According to hybrid DFT (HSE06), F on O's site next to a vacancy of O in HfO2 [Pca21] (charge 0, spin 1/2, on the O site with 3 Hf at a mean 2.10 Å and the O site with 4 Hf at a mean 2.18 Å, about C1 symmetry, nucleus: Hf with 7 O at 2.04 to 2.27 Å, 3.49 Å from the atom with the most spin) (remark: hardly checked against measurements for such a metal; the electron may be partly the host's own; the orbital term is left out, and may be large; the isotropic part lacks core polarization) has an isotropic ¹⁷⁷Hf hyperfine coupling a of 9.40 MHz and an axial ¹⁷⁷Hf hyperfine coupling b (A∥ = a + 2b) of 0.40 MHz.